Simulation summary

Task: estimate the hybrid DFT (HSE06) result for indium-site sodium (Na_In) in indium phosphide (charge -1, spin 1/2, about C3v symmetry, nucleus: In with 4 P at 2.55 to 2.57 Å, 2.56 Å from the atom with the most spin, mean of 3 alike) (remark: the isotropic part lacks core polarization).
Answer: principal ¹¹⁵In hyperfine value (smallest in size) -98.9 MHz, principal ¹¹⁵In hyperfine value (middle in size) -102 MHz and principal ¹¹⁵In hyperfine value (largest in size) -109 MHz